Task: estimate the r²SCAN+rVV10 with independent particles and HSE06's gap, where absorption reaches 1 per μm result for HgIn2Se2 in P-3m1.
Answer: threshold energy hν for an absorption coefficient of 1 per micron 1.12 eV